DFT results

* amorphous HfO2 with 6.7 OH/nm², reaction O-H* + ZrCl4 → O-ZrCl3* + HCl at a full inhibitor layer of aniline (bound by aniline + OH* → C6H6N* + H2O; 4.2 per nm²), 10 Pa gas pressure, 1.19 nm² cell: transition-state theory on r²SCAN+rVV10 (remark: not checked against measurements; one patch of a glass that a learned potential made; with estimated vibrations) Arrhenius E_a of the reaction from the adsorbed state at 250 °C 1.21 eV, base-10 logarithm of the Arrhenius A factor for reaction from the adsorbed precursor state in s⁻¹ at 250 °C 13.1, log10 of the rate constant from the adsorbed state in s⁻¹ at 250 °C 1.5, log10 of the reverse rate constant in s⁻¹ at 250 °C 1.5, log10 of the reaction probability at 250 °C -11.0
* TiN(111), with a full layer of O in the places of the next N, and H on one O in three, carrying the product of Ru(chd)(CO)3 → Ru(chd)(CO)2* + CO, reaction Ru(chd)(CO)2* + H2 → Ru(chd)(CO)2(H2) (which leaves the surface), 10 Pa gas pressure, 0.93 nm² cell: transition-state theory on rev-vdW-DF2//r²SCAN+rVV10 (remark: not checked against measurements) Arrhenius E_a of the reaction from the adsorbed state at 250 °C 0.51 eV, log10 of the rate constant from the adsorbed state in s⁻¹ at 250 °C 6.8, log10 of the reverse rate constant in s⁻¹ at 250 °C 8.3, Arrhenius activation energy for desorption of the gaseous product at 250 °C 0.56 eV, log10[k_des(product) (s⁻¹)] at 250 °C 12.2, log10 of the reaction probability at 250 °C -5.8
* bare W(110), reaction [C3H5O]* + HfCl4 → Cl* + [C3H5O]HfCl3 at a full inhibitor layer of acetone (bound by acetone → C3H5O* + ½ H2; 4.7 per nm²), 1.48 nm² cell, gas at 10 Pa: transition-state theory on rev-vdW-DF2//r²SCAN+rVV10 (remark: not checked against measurements; from a constrained structure, not a true saddle; the top may be a constrained point on the way into the layer; with estimated vibrations) Arrhenius E_a of the reaction from the adsorbed state at 250 °C 0.09 eV, log10 of the rate constant from the adsorbed state in s⁻¹ at 250 °C 10.4, log10 of the reaction probability at 250 °C -3.5
* alpha-cristobalite SiO2(101) with 4.9 surface OCH3 sites/nm², reaction Ru(tmm)(CO)3 → Ru(tmm)(CO)2* + CO (Ru(tmm)(CO)3 = tricarbonyl(trimethylenemethane)ruthenium), 10 Pa gas pressure, 1.63 nm² cell: transition-state theory on rev-vdW-DF2//r²SCAN+rVV10 (remark: this method missed its lab check on sticking probabilities) Arrhenius E_a of the reaction from the adsorbed state at 250 °C 1.86 eV, log10 of the rate constant from the adsorbed state in s⁻¹ at 250 °C -5.1, log10 of the reverse rate constant in s⁻¹ at 250 °C 9.3, log10 of the reaction probability at 250 °C -19.0
* clean copper (111) surface, reaction RuCpEt(CO)2 → Ru(C5H5)Et(CO)* + CO* (RuCpEt(CO)2 = dicarbonyl(cyclopentadienyl)(ethyl)ruthenium) at a full inhibitor layer of butanethiol (bound by BuSH → C4H9S* + ½ H2; 6.1 per nm²), 10 Pa gas pressure, 1.48 nm² cell: transition-state theory on r²SCAN+rVV10 (remark: not checked against measurements; a surface atom is drawn up, over an unknown barrier; from a constrained structure, not a true saddle; its electronic state is in doubt; with estimated vibrations) Arrhenius E_a of the reaction from the adsorbed state at 250 °C 3.95 eV, base-10 logarithm of the Arrhenius A factor for reaction from the adsorbed precursor state in s⁻¹ at 250 °C 12.2, log10 of the rate constant from the adsorbed state in s⁻¹ at 250 °C -25.8, log10 of the reaction probability at 250 °C -41.1
* clean ruthenium (0001) surface, reaction C7H18NSi* + H2O → SiMe3(NEt2) + OH* at a full inhibitor layer of (diethylamino)trimethylsilane (bound by SiMe3(NEt2) → SiC7H18N* + ½ H2; 1.9 per nm²), 10 Pa gas pressure, 1.57 nm² cell: transition-state theory on rev-vdW-DF2//r²SCAN+rVV10 (remark: r2SCAN+rVV10 missed its lab check on layers' densities and losses; includes a rearrangement of the surface) Arrhenius E_a of the reaction from the adsorbed state at 250 °C 0.57 eV, log10 of the rate constant from the adsorbed state in s⁻¹ at 250 °C 6.3
* Si(100)-(2×1), with one H on each dimer atom, carrying the product of Ru(chd)(CO)3 → Ru(chd)(CO)2* + CO, reaction RuH(chd)(CO)2* + H2 → RuH(chd)(CO)(H2)* + CO, 10 Pa gas pressure, 1.18 nm² cell: transition-state theory on rev-vdW-DF2//r²SCAN+rVV10 (remark: not checked against measurements; an unconfirmed saddle; other bonds change too; the saddle may be that of another motion; with estimated vibrations) Arrhenius E_a of the reaction from the adsorbed state at 250 °C 1.91 eV, log10 of the rate constant from the adsorbed state in s⁻¹ at 250 °C -8.6, log10 of the reverse rate constant in s⁻¹ at 250 °C 9.7, log10 of the reaction probability at 250 °C -21.2
* amorphous Si3N4 with 4.3 NH2 and 4.3 NH per nm², reaction [C8H17O3P]H* + HfCl4 → [C8H17O3P]HfCl3* + HCl at a full inhibitor layer of octylphosphonic acid (bound by OctPO3H2 + NH2* → PC8H18O3* + NH3; 4.3 per nm²), less one molecule per cell,, 1.16 nm² cell, gas at 10 Pa: transition-state theory on rev-vdW-DF2//r²SCAN+rVV10 (remark: not checked against measurements; from a constrained structure, not a true saddle; its edge-sharing tetrahedra may be unusually reactive; one patch of a glass that a learned potential made; the reference layer relaxed to a lower form; the slab has a lower form; the top may be a constrained point on the way into the layer; with estimated vibrations) Arrhenius E_a of the reaction from the adsorbed state at 250 °C 0.31 eV, log10 of the rate constant from the adsorbed state in s⁻¹ at 250 °C 9.1, log10 of the reaction probability at 250 °C -5.4